First-principles data

SiO2(0001) (α-quartz, 9.7 geminal SiOH/nm²), etch step (*O)SiF3 + ClF3(g) → *OClF2 + SiF4(g) (ClF3 breaking the last Si-O back bond; once the site has reacted with 1 HF), 1.44 nm² cell
functional: RPBE//r2SCAN+rVV10
remark: r2SCAN+rVV10 missed its lab check on barriers; a lower path may exist
activation energy from the adsorbed state: 2.13 eV
E(TS) − E(separated reactants): 2.04 eV
reverse barrier height measured from the adsorbed product state: 2.02 eV

GaN(10-10), clean surface, band of the antisymmetric Ga-N stretch of N bonded to three Ga and Mo (the highest in wavenumber of 3 such; one mode per cell) at the reacting site after the step MoO2Cl2 → MoO2Cl* + Cl*, 1.0 nm² cell
functional: rev-vdW-DF2
remark: the product may have lower forms
average bond length for the stretching mode: 1.997 Å

HfO2 (space group Pca21), C on O's site next to Zr on Hf's site, charge -2, at a 4-fold site of O, C1 symmetry
functional: PBEsol at r2SCAN's lattice
average C–Hf bond length over 3 bonds to the defect C: 2.115 Å

O2 on a free-standing MoSe2 monolayer, coverage 0.66 per nm², reacted: split into O (on Mo) and SeO (with Se from the surface, unbound), 1 O-O bond opened
functional: HSE06-D3//r2SCAN+rVV10
remark: not checked against measurements; other products may be lower
reactive adsorption energy E_ads vs. gas-phase adsorbate (more negative = stronger binding): -0.49 eV